Compound & Space group & Case & Method & Remark & Result \\
\hline
dissociative electron attachment to gas-phase FeO(OH)2 yielding Fe(OH)2⁻ + O & - & - & ωB97M-V//ωB97X-D3(BJ) & not checked against measurements; unsure, as CCSD(T) disagrees & E_th (thermochemical, 0 K) 1.41 eV \\
reaction Ru(cymene)(chd)* → Ru(cyclo[C(CH(CH3)2)CHCHC(CH2)CHCH])(chd)* + H* on Ru(0001) precovered with 0.6 cymene per nm² & - & 1.59 nm² cell, chd: 1,3-cyclohexadiene, cymene: p-cymene & harmonic transition-state theory on r2SCAN+rVV10//rev-vdW-DF2 & the same calculation in rev-vdW-DF2 missed its lab check on clean surfaces' barriers; may be too fast, as any rise to the separated fragments isn't counted & decadic logarithm of the forward rate coefficient in s⁻¹ at 200 °C 8.7; decadic logarithm of the forward rate coefficient in s⁻¹ at 300 °C 9.4; decadic logarithm of the forward rate coefficient in s⁻¹ at 400 °C 10.0 \\
gaseous CH2=C=CH2⁺ & - & doublet, cation of: allene & ωB97X-D3(BJ) & - & vibrational zero-point energy 1.440 eV; harmonic frequency of the softest vibrational mode 325 cm-1; highest harmonic frequency 3204 cm-1 \\
Ti(OiPr)4 adsorbed on hydroxylated α-Al2O3(0001), with 15.3 bridging OH per nm² & - & non-dissociative adsorption, θ = 0.73 nm⁻² & RPBE-D3//r2SCAN+rVV10 & not checked against measurements & E_slab+ads − E_slab − E_ads,free -1.65 eV \\
Me-amd* + SiH3* formation from SiH3N(C(CH3)(NCH3))(CH3)* on a (111)-oriented Cu surface & - & Me-amd: N,N'-dimethylacetamidinate & harmonic transition-state theory on optB88-vdW//rev-vdW-DF2 & the same calculation in rev-vdW-DF2 missed its lab check on barriers; it probably has a faster way to split & decadic logarithm of the forward rate coefficient in s⁻¹ at 200 °C 7.9; decadic logarithm of the forward rate coefficient in s⁻¹ at 300 °C 8.7; decadic logarithm of the forward rate coefficient in s⁻¹ at 400 °C 9.3; lg(k_rev/s⁻¹) at 300 °C, site-normalised, unit coverages 5.4; common logarithm of the reaction probability per molecule striking the surface from the gas at 300 °C -3.4 \\
180° domain wall on (110) in polar orthorhombic (Pca21) Hf0.5Zr0.5O2 & - & with the tetragonal pattern reversed and the polar layers in register, cations ordered in planes that alternate along a & HSE06 on r2SCAN+rVV10 geometries & not checked against measurements & calculated energy gap (of a single domain, on the supercell's k-mesh) 5.75 eV; calculated energy gap (with the walls, on the supercell's k-mesh) 5.72 eV; valence-band edge shift with respect to the single domain -0.02 eV; conduction band edge relative to a single domain's -0.06 eV \\
interstitial H in amorphous In-Ga-Zn oxide (In:Ga:Zn = 2:1:1) & - & Fermi level at the conduction band minimum, against ½H2 & r2SCAN & a learned potential made the glass; not checked against measurements; some of its traps are shallow in r2SCAN, and may ionise in a larger cell & SD of E_form over sites (charge state -1) 0.44 eV \\
2H-molybdenum disulphide & - & iodine at the sulfur position & DD-RSH-CAM & this method missed its lab check on levels & luminescence band width at 300 K for capture of a hole by the defect with charge 0 0.22 eV \\
monoclinic IGZO & #10 & complex formed by a missing gallium atom and tungsten at the indium position, Ga and Zn ordered in rows, charge +1, spin 1/2, on the In site with 6 O at a mean 2.19 Å, about C1 symmetry, nucleus: O with 2 Zn at 1.96 to 1.97 Å and 1 Ga at 2.15 Å, with the most spin & HSE06 & not fully relaxed & spin-up minus spin-down p occupation in the atom's PAW sphere 0.697 electrons \\
bare Mo(110) & - & reaction Ru(tmm)(CO)3 → C7H5O3Ru* + H* (by C-H scission; Ru(tmm)(CO)3 = tricarbonyl(trimethylenemethane)ruthenium) at a full inhibitor layer of butylphosphonic acid (bound by BuPO3H2 → PC4H10O3* + ½ H2; 5.9 per nm²), 1.54 nm² cell, gas at 10 Pa & transition-state theory on optB88-vdW//r2SCAN+rVV10 & not checked against measurements; from a constrained structure, not a true saddle; with estimated vibrations & log10 k_fwd (k_fwd in s⁻¹, adsorbed reactant) at 250 °C -87.8 \\
CH4 on the mono-H-terminated diamond(100)-(2×1) surface, one H per dimer atom & - & non-dissociative adsorption, θ = 0.99 nm⁻² & r2SCAN+rVV10 & - & net Bader charge of the adsorbate 0.00 e; adsorption-induced vacuum level shift -0.01 eV \\
aluminum arsenide & - & carbon at the arsenic position, q = -1, defect density 1×10²⁰ cm⁻³, without phonon-carrier scattering & HSE06 (partly with r2SCAN force constants) + T-matrix and Boltzmann transport & the same calculation in r2SCAN missed its lab check on dopants that give free carriers; the defect's scattering is probably a little low & reduction in lattice thermal conductivity at 300 K 53 %; increase in inverse thermal conductivity at 300 K 11 m K/kW \\
an isolated pair of neutral Li and Zn atoms & - & lowest electronic state found, spin-unrestricted & scalar-relativistic r2SCAN & - & 2M_S at R = 0.7 Å 1; 2M_S at R = 0.8 Å 1; 2M_S at R = 0.9 Å 1; 2M_S at R = 1 Å 1; 2M_S at R = 1.1 Å 1; 2M_S at R = 1.2 Å 1 \\
the reaction Pt(CH3)3* → Pt(CH3)2* + CH3* on Si-terminated PtSi(011) (axes b < a < c) & - & - & harmonic transition-state theory on rev-vdW-DF2 & this method missed its lab check on barriers; a pose with a barely broken bond is lower; no saddle was found on the path & lg(k_rev/s⁻¹) at 300 °C, site-normalised, unit coverages -1.1 \\
As-substituted 2H-MoS2 (P63/mmc, 1% of S replaced, N_As = 3.7×10²⁰ cm⁻³) & - & bulk layered compound, periodic impurities in the neutral charge state, lattice vectors from r2SCAN+rVV10 before doping, SOC off & LAK on r2SCAN+rVV10 geometries & the same calculation in HSE06 missed its lab check & calculated ΔE_g (undoped host, same hole density, jellium background) 0.002 eV; conductivity effective mass of the undoped host with an equal hole concentration in jellium 0.781 m_0; unscreened plasma frequency ħω_p (undoped host, same hole density, compensating jellium) 0.807 eV \\
nitrided SiO2 film on the Si(001) substrate & - & N atom (bonded to 3 Si at 1.72 to 1.80 Å; 3.5 Å from the defect's centre; 0.4 Å into the amorphous SiO2 from the interface) at a Si dangling bond (backed by three Si) (charge 0; spin moment 1 μB; 1.4 Å into the Si from the interface) in a stack & r2SCAN ΔSCF on HSE06 geometries & atoms' shifts narrowly missed their lab check; one small model of the interface; the mean of any spin-split line & N 1s chemical shift relative to the same atom in the absence of the defect -0.03 eV \\